First-principles data

formula, symmetry, case, method, remark, result
triclinic ordered Zn0.25Cd0.75S0.25Se0.5Te0.25, "P1, #1", -, GGA-PBEsol, -, V/N 27 Å^3/atom
tetragonal Ag2BiGaTe4, "I-4, #82", -, MACE-MPA-0 (machine-learned potential), -, frequency of the lowest Γ-point optical mode (negative values denote imaginary frequencies) 16.98 1/cm
tetragonal Au2Cu2TiS4, "I-42m, #121", -, BLYP, -, "theoretical direct gap Eg,dir 1.040 eV"
trigonal LiZnBiF6, "P3, #143", -, SevenNet-0 (machine-learned potential), without LO-TO splitting, highest phonon wavenumber at q = 0 (without LO–TO splitting) 416 1/cm
tetragonal ordered In0.25Ga0.25Al0.5P, "P-42m, #111", uniaxial strain ∥ [001]: +1.6%, GFN1-xTB (tight binding), -, V/N 23 Å^3/atom
orthorhombic Rh2GeSb, "Pmc2_1, #26", -, GGA-PBEsol, -, V/N 17 Å^3/atom
tetragonal LaRu2Si2N, "I4/mmm, #139", uniaxial strain ∥ [110]: +1.5%, PET-OMat-S (machine-learned potential), -, V/N 16 Å^3/atom
Cu2ZrSe3, C2/m, -, r²SCAN, -, hole effective mass mh* harmonically averaged over directions 0.504 m_0
orthorhombic BaCaZnSb2, "Cmc2_1, #36", -, r²SCAN, -, unit-cell parameter a 4.655 Å; unit cell dimension b 18.34 Å; lattice parameter c 7.418 Å; mass per unit volume 5.101 g/cc; avg. NN distance rNN 2.995 Å
orthorhombic ordered K0.75Rb0.25ClF, "Amm2, #38", -, HSE03, -, V/N 24 Å^3/atom
monoclinic ordered Sr2Zn0.5Cd0.5Bi2, "Cm, #8", "(001) biaxial strain, ε = +3.6%", GGA-PBEsol, -, frequency of the lowest Γ-point optical mode (negative values denote imaginary frequencies) 37.91 1/cm
rhombohedral Ir2TiAl4, "R-3m, #166", -, PET-OMAD-S (machine-learned potential), -, V/N 15 Å^3/atom
rhombohedral ordered Ga0.75Al0.25P0.25As0.75, "R3m, #160", cell parameters taken from In3AlPAs3, r²SCAN, -, frequency of the lowest Γ-point optical mode (negative values denote imaginary frequencies) 54.21 1/cm
orthorhombic ordered Hg0.25Mg0.75Te, "Amm2, #38", -, HSE06, -, theoretical E_gap 1.7 eV
Ga5P3Sb2, R3m, on the lattice of In5P3Sb2, PET-OMAD-S (machine-learned potential), without LO-TO splitting, highest phonon wavenumber at q = 0 (without LO–TO splitting) 277 1/cm
YZrZn2, Amm2, -, HISS, -, theoretical E_gap 0.0 eV